Formula	Symmetry	Case	Method	Result
TeSeO4	Ima2	point defect As_Se	r²SCAN, against HSE06's band edges	min(ET − EV, EC − ET) for the deepest defect level 0.99 eV; dopant acceptor level above the VBM 0.99 eV
Bi3O2S3	I4/mmm	point defect Ni_i	r²SCAN+rVV10, against HSE06's band edges	min(ET − EV, EC − ET) for the deepest defect level 0.20 eV
rorisite (CaClF)	P4/nmm	interstitial H	r²SCAN+rVV10, against HSE06's band edges	min(ET − EV, EC − ET) for the deepest defect level 2.72 eV; depth of the donor charge transition level from the CBM 2.72 eV; acceptor charge transition level referenced to the VBM 4.55 eV; formation energy of H_i⁺ at the VBM -1.10 eV
MgHg2Te3	Cc	point defect H_i	r²SCAN+rVV10, against HSE06's band edges	min(ET − EV, EC − ET) for the deepest defect level 0.10 eV; depth of the donor charge transition level from the CBM 0.10 eV; acceptor charge transition level referenced to the VBM 0.96 eV; formation energy of H_i⁺ at the VBM 0.89 eV